First-principles data

Task: estimate the PBEsol ΔSCF on r²SCAN+rVV10 geometries result for a C atom (in C4H10Al; bonded to 2 H, C and Al; one of 2 alike) of reacted AlEt3 (split into C4H10Al (on Cu and O) and C2H5O (with O from the slab, with no bond to the surface)) on pristine Cu2O(111) (coverage 0.81 per nm²) (remark: its lab check passed, but had no case like this; another termination may be more stable; the surface is metastable, as it has a lower form; other products may be lower).
Answer: C 1s core-level binding energy (CLBE, from the surface's pre-adsorption vacuum level, aligned to one measured peak) 289.12 eV

Q: What does DFT (r2SCAN) give for a Ga atom (bonded to 4 O at 1.82 to 1.87 Å) (the higher in coupling of 2 such) in a-InGaZnO (In:Ga:Zn = 3:2:1) (defect-free, quenched sample 4) (remark: such values missed their lab check; a learned potential made the glass)?
A: The C_Q(⁷¹Ga) is 16.8 MHz and the asymmetry parameter of the nuclear quadrupole interaction is 0.42.

Task: estimate the RPBE on rescaled r²SCAN geometries result for the Cu_Al–S_Al pair (with S off-center) in Al (Fm-3m, cubic) (108-site supercell, 3.11 Å apart, on lattice sites 2.82 Å apart, sharing no host neighbours, S beside 3 Al) (remark: the same calculation in r2SCAN missed its lab check on indium's pairs in Cu and Ag; may include binding to the vacancy beside S; may not be converged with the k-mesh).
Answer: binding energy (positive for attraction) 0.028 eV

Task: estimate the optB86b-vdW on r²SCAN geometries result for Pd diffusion by exchange with a vacancy in IrO2 (P4_2/mnm, tetragonal) (on Ir's site, paired with a vacancy of Ir) (remark: not checked against measurements; a structure wasn't relaxed in its final electronic state).
Answer: vacancy–solute binding energy, positive for attraction 0.06 eV

Task: estimate the harmonic transition-state theory on RPBE//rev-vdW-DF2 result for the reaction Ir(C2H4)2(Cp)* + O* → Ir(C2H4)2* + cyclo[CH(O)CHCHCHCH]* on Ir(100) (remark: a bond is so stretched that an adsorbate may be little more than its pieces; the path may rise further; only an estimate, as no saddle converged).
Answer: log10 of the reverse reaction rate per site in s⁻¹ at unit coverages and 300 °C -11.9

Q: What does HSE06 on r²SCAN geometries give for an O atom (bonded to 1 Ga and 2 Zn; to 1 Ga and 3 Zn without the defect; 3.29 Å from the defect) at an O vacancy holding one H (charge +1; as H on metal; the missing O was bonded to 3 Ga; nearest metals Ga at 1.8 Å, Ga at 1.9 Å, Ga at 2.5 Å, Zn at 3.4 Å and Zn at 3.6 Å) in amorphous Ga-Zn mixed oxide with a molar Ga-to-Zn ratio of 1:2 (remark: such values missed their lab check; a learned potential made the glass; includes a lasting rearrangement of the glass)?
A: The ¹⁷O C_Q is 5.77 MHz.

Task: estimate the DD-PBE0 on HSE06 geometries result for a pair made of vanadium incorporated on the Si sublattice and Mg incorporated on the Si sublattice in 4H-SiC (P6_3mc, hexagonal) (4H polytype, charge -2, spin 1/2, on the quasi-cubic site of Si and the quasi-cubic site of Si, about C1 symmetry).
Answer: total spin population on the C atoms -0.06 electrons, total spin population on the Mg atoms 0.00 electrons, total spin population on the Si atoms 0.07 electrons and total spin population on the V atoms 1.00 electrons

Task: estimate the HISS result for V_O near the orthorhombic Hf0.5Zr0.5O2(100)/amorphous Al2O3 interface (0.7 Å into the amorphous Al2O3 from interface 1, at a site bonded to 2 Al + 1 Hf, Fermi level at the VBM of orthorhombic Hf0.5Zr0.5O2, against O2 molecules) (remark: one site in one model; a lower structure may be missing; not checked against measurements).
Answer: formation energy for a defect charge of +2 -3.66 eV